Calculated properties

r2SCAN gives polar o-ZrO2 with 6.25% of the cations replaced by Ti (coherently strained (001) film, -2% biaxial, disorder represented by one Zr30Ti2O64 quasirandom cell, single ferroelectric domain, 1-axis long, 3-axis parallel to the fluorite-referenced polarization) (remark: not checked against measurements) an elastic stiffness coefficient c11 (Voigt notation) of 412 GPa, an elastic stiffness coefficient c22 (Voigt notation) of 386 GPa, an elastic stiffness coefficient c33 (Voigt notation) of 401 GPa, an elastic stiffness coefficient c23 (Voigt notation) of 140 GPa, an elastic stiffness coefficient c13 (Voigt notation) of 119 GPa and an elastic stiffness coefficient c12 (Voigt notation) of 174 GPa.

LDA predicts that wurtzite AlN with Mg on 8.33% of the cation sites and Zr on 8.33% of the cation sites ((0001) film at -2% biaxial strain, one quasi-random Al40Mg4Zr4N48 cell, single domain) (remark: not checked against measurements) has an elastic stiffness coefficient c11 (Voigt notation) of 371 GPa, an elastic stiffness coefficient c12 (Voigt notation) of 169 GPa, an elastic stiffness coefficient c13 (Voigt notation) of 126 GPa, an elastic stiffness coefficient c33 (Voigt notation) of 345 GPa and an elastic stiffness coefficient c44 (Voigt notation) of 90 GPa.

HSE06 predicts that orthorhombic Pca2_1 HfO2:Al (6.25% of cation sites) with compensating vacancies on 1.56% and additional uncompensated vacancies on 3.12% of the O sites (mechanically free, single Hf30Al2O61 SQS, monodomain, long axis as 1, polarization as 3, sign of P taken from the fluorite reference) (remark: not checked against measurements) has an elastic stiffness coefficient c11 (Voigt notation) of 354 GPa, an elastic stiffness coefficient c22 (Voigt notation) of 395 GPa, an elastic stiffness coefficient c33 (Voigt notation) of 398 GPa, an elastic stiffness coefficient c23 (Voigt notation) of 133 GPa, an elastic stiffness coefficient c13 (Voigt notation) of 107 GPa and an elastic stiffness coefficient c12 (Voigt notation) of 137 GPa.

LDA predicts that ZrO2 (polar orthorhombic, No. 29) doped with Ge and Ti on 3.12% and 3.12% of the cation sites respectively (mechanically free, single Zr30GeTiO64 SQS, monodomain, long axis as 1, polarization as 3, sign of P taken from the fluorite reference) (remark: not checked against measurements) has an elastic stiffness coefficient c11 (Voigt notation) of 358 GPa, an elastic stiffness coefficient c22 (Voigt notation) of 379 GPa, an elastic stiffness coefficient c33 (Voigt notation) of 372 GPa, an elastic stiffness coefficient c23 (Voigt notation) of 127 GPa, an elastic stiffness coefficient c13 (Voigt notation) of 112 GPa and an elastic stiffness coefficient c12 (Voigt notation) of 141 GPa.

PBEsol predicts that Mg and Hf co-doped wurtzite AlN (8.33% and 8.33% of cation sites, respectively) (unstressed single-domain crystal, disorder represented by a single Al40Mg4Hf4N48 quasirandom cell) (remark: not checked against measurements) has an elastic stiffness coefficient c11 (Voigt notation) of 333 GPa, an elastic stiffness coefficient c12 (Voigt notation) of 138 GPa, an elastic stiffness coefficient c13 (Voigt notation) of 115 GPa, an elastic stiffness coefficient c33 (Voigt notation) of 278 GPa and an elastic stiffness coefficient c44 (Voigt notation) of 100 GPa.

LDA predicts that ZrO2 (polar orthorhombic, No. 29) doped with Al on 12.5% of cation sites and F on 6.25% of anion sites (mechanically free, single Zr28Al4O60F4 SQS, monodomain, long axis as 1, polarization as 3, sign of P taken from the fluorite reference) (remark: not checked against measurements; the polar phase is strongly distorted; a more distorted form of the stress-free polar phase is lower) has an elastic stiffness coefficient c11 (Voigt notation) of 254 GPa, an elastic stiffness coefficient c22 (Voigt notation) of 356 GPa, an elastic stiffness coefficient c33 (Voigt notation) of 367 GPa, an elastic stiffness coefficient c23 (Voigt notation) of 126 GPa, an elastic stiffness coefficient c13 (Voigt notation) of 79 GPa and an elastic stiffness coefficient c12 (Voigt notation) of 97 GPa.

LDA predicts that polar orthorhombic HfO2 (space group 29) with cation-site Sc at 6.25% and compensating O vacancies on 1.56% of the O sublattice (coherently strained (001) film, -2% biaxial, disorder represented by one Hf30Sc2O63 quasirandom cell, single ferroelectric domain, 1-axis long, 3-axis parallel to the fluorite-referenced polarization) (remark: not checked against measurements) has an elastic stiffness coefficient c11 (Voigt notation) of 470 GPa, an elastic stiffness coefficient c22 (Voigt notation) of 416 GPa, an elastic stiffness coefficient c33 (Voigt notation) of 439 GPa, an elastic stiffness coefficient c23 (Voigt notation) of 161 GPa, an elastic stiffness coefficient c13 (Voigt notation) of 158 GPa and an elastic stiffness coefficient c12 (Voigt notation) of 215 GPa.

r2SCAN+rVV10 predicts that polar orthorhombic Hf0.5Zr0.5O2 (space group 29) with cation-site Sc at 6.25% and compensating O vacancies on 1.56% of the O sublattice (coherently strained (001) film, -2% biaxial, disorder represented by one Hf15Zr15Sc2O63 quasirandom cell, single ferroelectric domain, 1-axis long, 3-axis parallel to the fluorite-referenced polarization) (remark: not checked against measurements) has an elastic stiffness coefficient c11 (Voigt notation) of 443 GPa, an elastic stiffness coefficient c22 (Voigt notation) of 404 GPa, an elastic stiffness coefficient c33 (Voigt notation) of 425 GPa, an elastic stiffness coefficient c23 (Voigt notation) of 152 GPa, an elastic stiffness coefficient c13 (Voigt notation) of 141 GPa and an elastic stiffness coefficient c12 (Voigt notation) of 201 GPa.

PBEsol predicts that polar o-HfO2 with 6.25% of the cations replaced by Ce (coherently strained (001) film, -2% biaxial, disorder represented by one Hf30Ce2O64 quasirandom cell, single ferroelectric domain, 1-axis long, 3-axis parallel to the fluorite-referenced polarization) (remark: not checked against measurements) has an elastic stiffness coefficient c11 (Voigt notation) of 441 GPa, an elastic stiffness coefficient c22 (Voigt notation) of 400 GPa, an elastic stiffness coefficient c33 (Voigt notation) of 415 GPa, an elastic stiffness coefficient c23 (Voigt notation) of 153 GPa, an elastic stiffness coefficient c13 (Voigt notation) of 146 GPa and an elastic stiffness coefficient c12 (Voigt notation) of 197 GPa.

r2SCAN+rVV10 predicts that polar orthorhombic (Pca21) ZrO2 (film orientation (001), biaxial strain 0%, domain state: single, tensor axes: 1 = long axis, 3 = P direction from the fluorite reference) (remark: not checked against measurements) has an elastic stiffness coefficient c11 (Voigt notation) of 379 GPa, an elastic stiffness coefficient c22 (Voigt notation) of 389 GPa, an elastic stiffness coefficient c33 (Voigt notation) of 375 GPa, an elastic stiffness coefficient c23 (Voigt notation) of 126 GPa, an elastic stiffness coefficient c13 (Voigt notation) of 111 GPa and an elastic stiffness coefficient c12 (Voigt notation) of 148 GPa.

r2SCAN+rVV10 gives Zn and Si co-doped wurtzite AlN (4.17% and 4.17% of cation sites, respectively) (unstressed single-domain crystal, disorder represented by a single Al44Zn2Si2N48 quasirandom cell) (remark: not checked against measurements) an elastic stiffness coefficient c11 (Voigt notation) of 403 GPa, an elastic stiffness coefficient c12 (Voigt notation) of 140 GPa, an elastic stiffness coefficient c13 (Voigt notation) of 107 GPa, an elastic stiffness coefficient c33 (Voigt notation) of 387 GPa and an elastic stiffness coefficient c44 (Voigt notation) of 120 GPa.

LDA gives wurtzite AlN containing 16.7 at.% indium relative to total cations (single-domain (0001) epitaxial film, +2% biaxial strain, alloy modeled by one Al40In8N48 SQS) (remark: not checked against measurements) an elastic stiffness coefficient c11 (Voigt notation) of 326 GPa, an elastic stiffness coefficient c12 (Voigt notation) of 111 GPa, an elastic stiffness coefficient c13 (Voigt notation) of 106 GPa, an elastic stiffness coefficient c33 (Voigt notation) of 302 GPa and an elastic stiffness coefficient c44 (Voigt notation) of 105 GPa.

PBEsol predicts that wurtzite AlN containing 25 at.% scandium relative to total cations (single-domain (0001) epitaxial film, -1% biaxial strain, alloy modeled by one Al36Sc12N48 SQS) (remark: not checked against measurements) has an elastic stiffness coefficient c11 (Voigt notation) of 323 GPa, an elastic stiffness coefficient c12 (Voigt notation) of 154 GPa, an elastic stiffness coefficient c13 (Voigt notation) of 130 GPa, an elastic stiffness coefficient c33 (Voigt notation) of 251 GPa and an elastic stiffness coefficient c44 (Voigt notation) of 92 GPa.

PBEsol gives Na and B co-doped wurtzite ZnO (4.17% and 4.17% of cation sites, respectively) (unstressed single-domain crystal, disorder represented by a single Zn44Na2B2O48 quasirandom cell) (remark: not checked against measurements) an elastic stiffness coefficient c11 (Voigt notation) of 196 GPa, an elastic stiffness coefficient c12 (Voigt notation) of 117 GPa, an elastic stiffness coefficient c13 (Voigt notation) of 105 GPa, an elastic stiffness coefficient c33 (Voigt notation) of 214 GPa and an elastic stiffness coefficient c44 (Voigt notation) of 37 GPa.

PBEsol gives Hf0.5Zr0.5O2 (polar orthorhombic, No. 29) doped with Ga and Ta on 6.25% and 6.25% of the cation sites respectively (mechanically free, single Hf14Zr14Ga2Ta2O64 SQS, monodomain, long axis as 1, polarization as 3, sign of P taken from the fluorite reference) (remark: not checked against measurements) an elastic stiffness coefficient c11 (Voigt notation) of 333 GPa, an elastic stiffness coefficient c22 (Voigt notation) of 372 GPa, an elastic stiffness coefficient c33 (Voigt notation) of 374 GPa, an elastic stiffness coefficient c23 (Voigt notation) of 126 GPa, an elastic stiffness coefficient c13 (Voigt notation) of 100 GPa and an elastic stiffness coefficient c12 (Voigt notation) of 128 GPa.

PBEsol predicts that wurtzite AlN containing 8.33 at.% lanthanum relative to total cations (single-domain (0001) epitaxial film, +2% biaxial strain, alloy modeled by one Al44La4N48 SQS) (remark: not checked against measurements) has an elastic stiffness coefficient c11 (Voigt notation) of 288 GPa, an elastic stiffness coefficient c12 (Voigt notation) of 109 GPa, an elastic stiffness coefficient c13 (Voigt notation) of 105 GPa, an elastic stiffness coefficient c33 (Voigt notation) of 266 GPa and an elastic stiffness coefficient c44 (Voigt notation) of 96 GPa.